Within r²SCAN, a freestanding [110]-oriented nanowire, 0.57 nm in diameter, of TiN (space group Fm3̄m) (8-atom Ti₄N₄ repeat unit, axial transport at 300 K) (remark: not checked against measurements; magnetic here, unlike the bulk, perhaps spuriously) is found to have a ballistic conductance G_b of 1.92 G₀, a specific ballistic conductance G_b/A of 0.585 ×10¹⁵ S/m², a bulk-normalized ballistic conductance per area of 0.466, a fraction of bulk conductivity at the same constant scattering time of 0.187 and a max(G_up, G_down)/G_total in the ballistic limit of 50 %.
Within PBEsol (partly with r2SCAN force constants) + T-matrix and Boltzmann transport, P_Ga in ZnInGaO₄ (space group R3m) (ordered structure, +2 charge state, defect concentration 1×10²⁰ cm⁻³, electron-phonon scattering neglected) (remark: the same calculation in r2SCAN missed its lab check on dopants that give free carriers; the defect's scattering is probably a little low; the real, disordered material conducts heat much less well) is found to have a mean defect scattering rate of 0.5 THz phonons of 0.021 ns⁻¹, a mean defect scattering rate of 1 THz phonons of 0.26 ns⁻¹, a mean defect scattering rate of 1.5 THz phonons of 1.1 ns⁻¹, a mean defect scattering rate of 2 THz phonons of 3.8 ns⁻¹, a mean defect scattering rate of 3 THz phonons of 33 ns⁻¹ and a mean defect scattering rate of 4 THz phonons of 56 ns⁻¹.
substitutional La_Hf defect at the (110) 180° domain wall of Pca2_1 Hf₀.₅Zr₀.₅O₂ (with the tetragonal pattern reversed and the polar layers in register, cations ordered in planes that alternate along c, charge -1, defect at (0, 0, 0) of the non-polar parent's cell, one defect per 74 Å² of wall) was studied in PBEsol on r2SCAN+rVV10 geometries (remark: not checked against measurements; the wall slides freely from some places; the wall is held partway through a step, so it depends on the defects' spacing; uncorrected for its images' field, which can attract the wall), where its domain-wall binding energy of the defect (positive = bound) equals 0.100 eV.
a pair of neutral Xe and W atoms in vacuum (lowest-energy electronic state found) was studied in scalar-relativistic r2SCAN, where its energy of the second-lowest electron configuration found relative to the lowest at r = 0.45 Å equals 0.51 eV, its energy of the second-lowest electron configuration found relative to the lowest at r = 0.6 Å equals 0.81 eV, its energy of the second-lowest electron configuration found relative to the lowest at r = 0.7 Å equals 0.29 eV, its energy of the second-lowest electron configuration found relative to the lowest at r = 0.8 Å equals 0.91 eV, its energy of the second-lowest electron configuration found relative to the lowest at r = 0.9 Å equals 0.94 eV and its energy of the second-lowest electron configuration found relative to the lowest at r = 1 Å equals 0.90 eV.
Within PBEsol + transition-state theory with r2SCAN vibrations, Nb on Al's site paired with one Al vacancy in Al3Nb (space group I4/mmm) (D022 structure) (remark: the same calculation in r2SCAN missed its lab check on diffusion in compounds) is found to have a lg D of the defect itself, ⊥ c, 300 °C, D in cm² s⁻¹ of -14.1.
vacancy-compensated Mg-doped Pca2₁ ZrO₂, Mg on 9.38% of cation sites and vacancies on 4.69% of O sites (σ = 0, Zr₂₉Mg₃O₆₁ SQS (one configuration), lowest path found for P reversal of 32 f.u., no constraint on the path) was studied in r²SCAN (remark: not checked against measurements; a more distorted form of the stress-free polar phase is lower; its saddle is one of uniform reversal), where its polarization switching barrier equals 14.5 meV per formula unit.
Within r2SCAN+rVV10, a free-standing (001) slab of polar orthorhombic (Pca21) ZrO₂ with 12 cation layers (polar axis: c, supercell: 1×2, negative-to-positive face transfer: 1 O²⁻ per 53 Å²) (remark: not checked against measurements) is found to have an E_surf (mean of both faces) of 2.1 J m⁻², an excess energy over the monoclinic bulk crystal (space group P21/c) of 330.0 meV per cation, a parent bulk phase energy with the monoclinic (P21/c) bulk set to zero of 34.8 meV per cation and a vacuum level (VL) offset of the +P face with respect to the −P face of -0.24 eV.
A random atom in amorphous multicomponent oxide with In, Ga and Zn cations in a mole ratio of 2:1:1 (no defects) was studied in HSE06 ΔSCF on r2SCAN geometries (remark: not checked against measurements; a learned potential made the glass), where its mean shift in O 1s core-electron binding energy (ΔCEBE) across the 6 sites whose first coordination shell is 3 In, measured from the O average in the defect-free film equals -0.39 eV, its ΔE_B(O 1s) averaged over the 5 sites with a first coordination shell of 3 In and 1 Ga, measured from the mean O value in the film without defects equals 0.24 eV, its ΔE_B(O 1s) averaged over the 7 sites with a first coordination shell of 3 In and 1 Zn, measured from the mean O value in the film without defects equals 0.02 eV, its mean shift in O 1s core-electron binding energy (ΔCEBE) across the 6 sites whose first coordination shell is 4 In, measured from the O average in the defect-free film equals -0.20 eV, its ΔE_B(O 1s) averaged over the 6 sites with a first coordination shell of 1 In and 2 Ga, measured from the mean O value in the film without defects equals 0.28 eV and its average O 1s binding energy shift of the 4 O atoms coordinated by 1 In, 1 Ga and 1 Zn, with respect to the O average in the defect-free film equals -0.04 eV.
Cu_6 cluster on Si(111):H with each top-layer Si atom bonded to one H was studied in r2SCAN+rVV10 (remark: this method missed its lab check; reactions weren't searched for, so a lower one may exist), where its energy of the surface-bond-breaking configuration relative to the lowest-energy intact configuration equals -2.31 eV.
Within harmonic transition-state theory on optB88-vdW//rev-vdW-DF2, cyclo[CH₂CH₂CH₂CHCH]* -> cyclo[CH₂CH₂CHCHCH]* + H* on Al-terminated Al₃Ti(110) (remark: the same calculation in rev-vdW-DF2 missed its lab check on barriers) is found to have a log10 of the forward rate constant in s⁻¹ at 200 °C of 1.7, a log10 of the forward rate constant in s⁻¹ at 300 °C of 3.5, a log10 of the forward rate constant in s⁻¹ at 400 °C of 4.8 and a log10 γ at 300 °C, γ = reaction probability per gas-surface collision of -7.8.
the reaction CCCHCHCHCHCHO* → CHCHCHCHCHCC* + O* on Cu(111) was studied in r2SCAN+rVV10//rev-vdW-DF2 (remark: the same calculation in rev-vdW-DF2 missed its lab check), where its activation barrier relative to the adsorbed reactant equals 2.07 eV.
A surface Hf atom (bonded to 6 O, and to N of the adsorbate; 1.8 Å below the adsorbate-free surface's top heavy atom; one of 2 alike) beside the adsorbed product of the step O-H* + Zr(NMe2)4 → O-Zr(NMe2)3* + HNMe2 on hydroxylated (1̄11) face of monoclinic-phase HfO₂ bearing 2.3 terminal and 2.3 bridging OH groups per square nanometer (0.76 nm⁻² coverage) was studied in r2SCAN ΔSCF on r2SCAN+rVV10 geometries (remark: its lab check passed, but had no case like this; the product may have lower forms; less sure for a transition metal in a compound), where its Hf 4f7/2 CLS relative to the substrate component equals -0.04 eV, its Hf 4f7/2 XPS shift due to initial-state effects, measured from the substrate's own peak equals -0.01 eV and its Hf 4f7/2 core-level shift from the substrate line (final-state part only) equals -0.03 eV.
Within scalar-relativistic r2SCAN, a pair of neutral Se and Kr atoms in vacuum (collision treated classically, repulsive wall only, lowest state found, as a function of relative translational energy) (remark: not checked against measurements) is found to have a diffusion cross-section Q⁽¹⁾ at E = 100 eV of 4.53 Å², a diffusion cross-section Q⁽¹⁾ at E = 300 eV of 2.74 Å², a diffusion cross-section Q⁽¹⁾ at E = 1000 eV of 1.45 Å² and a diffusion cross-section Q⁽¹⁾ at E = 3000 eV of 0.763 Å².
Sc on Ga's site next to a vacancy of N in wurtzite GaN (space group P63mc) (net spin 0 μB at charge +1 and 1 μB at charge 0) was studied in HISS, where its mass-weighted displacement ΔQ between charge states +1 and 0 equals 2.34 amu^½ Å and its maximum atomic displacement between charge states +1 and 0 equals 0.13 Å.
vacancy-compensated Gd-doped Pca2₁ ZrO₂, Gd on 6.25% of cation sites and vacancies on 1.56% of O sites (stress-free cell, one SQS of composition Zr₃₀Gd₂O₆₃, uniform +P to -P reversal, polar ↔ spacer layers) was studied in r2SCAN+rVV10 (remark: not checked against measurements), where its polarization switching barrier equals 20.2 meV per formula unit, its energy of the switched state relative to the initial state, with the dopant sites unchanged equals 5.8 meV per formula unit and its P_sp (half the switching charge along c) equals 47.7 μC cm⁻².
SiC (space group F4̄3m) (sheared along [1̄1̄2] on (111), cell otherwise free to relax) was studied in RPBE (remark: not checked against measurements), where its engineering shear strain at peak shear stress equals 29.5 %.
the oxidation of the Ge–Sn bond in the GeSn cluster model Ge(OH)₃-SnH₃ by H₂O₂ in aqueous solution (3 additional explicit water molecules, 1 M etchant, stepwise oxidation) was studied in LC-ωPBE-D3(BJ)/SMD//B3LYP-D4 (remark: this method missed its lab check), where its overall free-energy barrier ΔG‡ (25 °C, largest climb from the reactants or any earlier minimum) equals 153.0 kJ mol⁻¹ and its lg(k/s⁻¹) per bond from Eyring theory at 25 °C and c(etchant) = 1 mol/L equals -14.0.
Within optB88-vdW//rev-vdW-DF2, RhH(PF₃)₂ on the Al/Rh-terminated (110) surface of RhAl (remark: the same calculation in rev-vdW-DF2 missed its lab check) is found to have a formation energy relative to Rh(s), HF(g), PH₃(g) and H₂(g) of -5.90 eV.
Within r²SCAN, Co migration by the vacancy mechanism in TaC (space group Fm-3m) (on Ta's site, paired with a vacancy of Ta) (remark: this method missed its lab check) is found to have an activation energy for diffusion with a frozen-in vacancy concentration of 4.26 eV.
Within r²SCAN, an O atom (bonded to 2 In, 1 Ga and 1 Zn; 3.70 Å from the defect) at an O vacancy (charge 0; the missing O was bonded to 1 In, 1 Ga and 1 Zn; nearest metals Ga at 1.4 Å, Zn at 2.0 Å, In at 2.0 Å, In at 3.3 Å and Zn at 3.4 Å) in amorphous multicomponent oxide with In, Ga and Zn cations in a mole ratio of 2:3:1 (remark: not checked against measurements; a learned potential made the glass; with the core hole its sign may differ) is found to have an O 1s binding energy shift in the initial-state approximation, relative to the O mean in the pristine film of -0.06 eV and a change in the atom's initial-state O 1s binding energy on introducing the defect of -0.31 eV.
Within r2SCAN+rVV10, polar orthorhombic (Pca21) ZrO2 with Yb on 12.5% of the cation sites and compensating vacancies on 3.12% of the O sites (stress-free, one quasi-random Zr28Yb4O62 cell) is found to have an average volume per cation of 34.36 Å³ and an average polar distortion amplitude per anion, measured from the fluorite positions of 0.221 Å.
Within r2SCAN on r2SCAN+rVV10 geometries, a free-standing (001) slab of polar orthorhombic (Pca21) Hf₀.₅Zr₀.₅O₂ with 6 cation layers (polar axis c, Hf and Zr in alternate planes, 1×2 cell, with 2 × (OH⁻ added on the positive face and H⁺ added on the negative face), doped with 2 Gd for Hf and 1 O vacancy per 53 Å² cell, dopants in the middle layers) (remark: not checked against measurements; the doped film is only metastable) is found to have a dopant solution energy (bixbyite Gd₂O₃ consumed, monoclinic HfO₂ formed) of 0.106 eV per Gd.
titanium-doped HfO₂ in the polar Pca2_1 phase, Ti on 12.5% of cation sites ((111) film, 0% biaxial strain, Hf₂₈Ti₄O₆₄ SQS cell, single domain, axis 1 = long axis, axis 3 ∥ P (fluorite reference)) was studied in r2SCAN+rVV10 (remark: not checked against measurements), where its out-of-plane d33,f of a substrate-clamped film equals -2.86 pm/V.
A Zn atom (bonded to 4 O at 1.93 to 2.00 Å) (the lower in coupling of 2 such) in amorphous multicomponent oxide with In, Ga and Zn cations in a mole ratio of 4:2:3 (quenched, defect-free, sample ID 3) was studied in HSE06 on r2SCAN geometries (remark: such values missed their lab check; a learned potential made the glass), where its electric quadrupole interaction constant C_Q(⁶⁷Zn) equals -11.5 MHz.